Computed values

PBEsol+DMFT gives AuCoS2 (C2/c) a long-time d-shell moment in the paramagnet (maximum over sites) of 0.028 μB, a highest instantaneous on-site magnetic moment of the d electrons of 1.275 μB and a quasiparticle mass renormalization of 1.152.
PBEsol+DMFT gives orthorhombic Fe3Zn (Immm) a long-time d-shell moment in the paramagnet (maximum over sites) of 1.703 μB and a highest instantaneous on-site magnetic moment of the d electrons of 2.292 μB.
PBEsol+DMFT gives tetragonal InMnNi6 (P4/mmm) a long-time d-shell moment in the paramagnet (maximum over sites) of 3.407 μB and a highest instantaneous on-site magnetic moment of the d electrons of 3.601 μB.
PBEsol+DMFT gives rhombohedral AsInMn2Pd4 (R-3m) a long-time d-shell moment in the paramagnet (maximum over sites) of 4.034 μB and a highest instantaneous on-site magnetic moment of the d electrons of 4.109 μB.
PBEsol+DMFT predicts that hexagonal CrSn2 (P6_222) (-1.5% biaxial strain in the (0001) plane) has a long-time d-shell moment in the paramagnet (maximum over sites) of 3.034 μB and a highest instantaneous on-site magnetic moment of the d electrons of 3.425 μB.
PBEsol+DMFT gives hexagonal Co5Si (P-62m) a long-time d-shell moment in the paramagnet (maximum over sites) of 0.504 μB, a highest instantaneous on-site magnetic moment of the d electrons of 1.500 μB and a quasiparticle mass renormalization of 1.806.
PBEsol+DMFT gives orthorhombic CCoCrFeY (Pmmm) (-4.5% biaxial strain in the (001) plane) a long-time d-shell moment in the paramagnet (maximum over sites) of 1.218 μB, a highest instantaneous on-site magnetic moment of the d electrons of 2.260 μB and a quasiparticle mass renormalization of 2.104.
PBEsol+DMFT predicts that cubic AlCo2W (Fm-3m) has a long-time d-shell moment in the paramagnet (maximum over sites) of 0.551 μB, a highest instantaneous on-site magnetic moment of the d electrons of 1.473 μB and a quasiparticle mass renormalization of 1.816.
PBEsol+DMFT gives tetragonal AlCo2Mn (P4_2/mmc) a long-time d-shell moment in the paramagnet (maximum over sites) of 3.297 μB and a highest instantaneous on-site magnetic moment of the d electrons of 3.511 μB.
PBEsol+DMFT gives tetragonal Fe5Mn2Ti (I4/mmm) (+3% biaxial strain in the (001) plane, other dimensions held) a long-time d-shell moment in the paramagnet (maximum over sites) of 3.329 μB and a highest instantaneous on-site magnetic moment of the d electrons of 3.548 μB.
PBEsol+DMFT predicts that Co2S (Cmcm) (+3% shear strain between [001] and [100]) has a long-time d-shell moment in the paramagnet (maximum over sites) of 0.316 μB, a highest instantaneous on-site magnetic moment of the d electrons of 1.501 μB and a quasiparticle mass renormalization of 1.634.
PBEsol+DMFT predicts that rhombohedral CoIr2Zr4 (R-3m) (-2% biaxial strain in the (0001) plane) has a long-time d-shell moment in the paramagnet (maximum over sites) of 0.595 μB, a highest instantaneous on-site magnetic moment of the d electrons of 1.532 μB and a quasiparticle mass renormalization of 1.431.
PBEsol+DMFT gives rhombohedral MnS6Y2Zr (R3) a long-time d-shell moment in the paramagnet (maximum over sites) of 4.756 μB and a highest instantaneous on-site magnetic moment of the d electrons of 4.782 μB.
PBEsol+DMFT predicts that Cu5Co7 (P3m1) (on the lattice of Rh5Co7) has a long-time d-shell moment in the paramagnet (maximum over sites) of 1.303 μB, a highest instantaneous on-site magnetic moment of the d electrons of 1.772 μB and a quasiparticle mass renormalization of 3.018.
PBEsol+DMFT gives cubic MgNi7 (Fm-3m) a long-time d-shell moment in the paramagnet (maximum over sites) of 0.263 μB, a highest instantaneous on-site magnetic moment of the d electrons of 1.029 μB and a quasiparticle mass renormalization of 2.141.
PBEsol+DMFT predicts that tetragonal CrInPt6 (P4/mmm) has a long-time d-shell moment in the paramagnet (maximum over sites) of 3.247 μB and a highest instantaneous on-site magnetic moment of the d electrons of 3.558 μB.
PBEsol+DMFT predicts that CoPd2PtTe6 (R-3) (at 1 GPa) has a long-time d-shell moment in the paramagnet (maximum over sites) of 0.177 μB, a highest instantaneous on-site magnetic moment of the d electrons of 1.363 μB and a quasiparticle mass renormalization of 1.117.
PBEsol+DMFT gives tetragonal AsFeNi5 (P4/mmm) (at 7.5 GPa) a long-time d-shell moment in the paramagnet (maximum over sites) of 2.648 μB and a highest instantaneous on-site magnetic moment of the d electrons of 2.829 μB.
PBEsol+DMFT gives tetragonal Fe2MnZn (P4/mmm) a long-time d-shell moment in the paramagnet (maximum over sites) of 2.186 μB and a highest instantaneous on-site magnetic moment of the d electrons of 2.744 μB.
PBEsol+DMFT gives tetragonal PPd2SnSr (I4mm) (-2.4% biaxial strain in the (001) plane) a long-time d-shell moment in the paramagnet (maximum over sites) of 0.016 μB, a highest instantaneous on-site magnetic moment of the d electrons of 0.687 μB and a quasiparticle mass renormalization of 1.015.
PBEsol+DMFT gives cubic Co4FeTi (F-43m) a long-time d-shell moment in the paramagnet (maximum over sites) of 2.578 μB and a highest instantaneous on-site magnetic moment of the d electrons of 2.785 μB.
PBEsol+DMFT gives tetragonal CrPt (P4/mmm) (-3% uniaxial strain along [001]) a long-time d-shell moment in the paramagnet (maximum over sites) of 2.193 μB and a highest instantaneous on-site magnetic moment of the d electrons of 2.904 μB.
PBEsol+DMFT gives MnMoP2 (P63/mmc) a long-time d-shell moment in the paramagnet (maximum over sites) of 1.268 μB, a highest instantaneous on-site magnetic moment of the d electrons of 2.222 μB and a quasiparticle mass renormalization of 2.904.
PBEsol+DMFT predicts that MgRuCo2C (P4/mmm) (+3% biaxial strain in the (001) plane, other dimensions held) has a long-time d-shell moment in the paramagnet (maximum over sites) of 0.703 μB, a highest instantaneous on-site magnetic moment of the d electrons of 1.526 μB and a quasiparticle mass renormalization of 2.299.
PBEsol+DMFT predicts that 2H-copper aluminum oxide (+6.75% shear strain between [1-100] and [0001]) has a long-time d-shell moment in the paramagnet (maximum over sites) of 0.005 μB and a highest instantaneous on-site magnetic moment of the d electrons of 0.360 μB.
PBEsol+DMFT predicts that tetragonal FePTa4 (P4/mcc) (-1.2% biaxial strain in the (001) plane) has a long-time d-shell moment in the paramagnet (maximum over sites) of 0.183 μB, a highest instantaneous on-site magnetic moment of the d electrons of 1.716 μB and a quasiparticle mass renormalization of 1.071.
PBEsol+DMFT gives tetragonal AuIn4Pd5 (P4/mmm) (+3% biaxial strain in the (100) plane, other dimensions held) a long-time d-shell moment in the paramagnet (maximum over sites) of 0.014 μB, a highest instantaneous on-site magnetic moment of the d electrons of 0.631 μB and a quasiparticle mass renormalization of 1.006.
PBEsol+DMFT gives Ag2FeCuSb2O8 (P-4) a long-time d-shell moment in the paramagnet (maximum over sites) of 3.780 μB and a highest instantaneous on-site magnetic moment of the d electrons of 3.820 μB.
PBEsol+DMFT predicts that hexagonal Ga2PdPtSc2 (P-6m2) has a long-time d-shell moment in the paramagnet (maximum over sites) of 0.015 μB, a highest instantaneous on-site magnetic moment of the d electrons of 0.772 μB and a quasiparticle mass renormalization of 1.004.
PBEsol+DMFT predicts that trigonal Hf2S2Se4V (P-3m1) (-0.8% uniaxial strain along [0001]) has a long-time d-shell moment in the paramagnet (maximum over sites) of 1.003 μB, a highest instantaneous on-site magnetic moment of the d electrons of 1.996 μB and a quasiparticle mass renormalization of 1.950.
PBEsol+DMFT predicts that orthorhombic CoGa2Zr (Cmcm) has a long-time d-shell moment in the paramagnet (maximum over sites) of 0.108 μB, a highest instantaneous on-site magnetic moment of the d electrons of 1.410 μB and a quasiparticle mass renormalization of 1.218.
PBEsol+DMFT predicts that orthorhombic CoSmY (Immm) (+1% biaxial strain in the (100) plane, other dimensions held) has a long-time d-shell moment in the paramagnet (maximum over sites) of 0.167 μB, a highest instantaneous on-site magnetic moment of the d electrons of 1.426 μB and a quasiparticle mass renormalization of 1.158.